crystal & space group & method & remark & result & experiment \\
\hline
SiO2 & P6_422 & r2SCAN meta-GGA & - & unit-cell parameter a 5.062 angstrom; c-axis lattice parameter 5.544 angstrom; ρ_calc 2.433 g/cc; mean NN distance 1.609 angstrom; average bond length from Si to its 4 closest atoms 1.609 angstrom & a = 5.01, c = 5.47 Å (β-quartz, high-temperature phase), density 2.533 g/cm³ (high quartz (hexagonal, called α in source), high-temperature form) \\
In4Al3GaP4As4 & P1 & r2SCAN+D3(BJ) & doubtful: it includes the strain energy of another functional's geometry & enthalpy of mixing ΔH_mix from the I212121 end members InGaPAs and InAlPAs 0.569 meV atom⁻¹ & - \\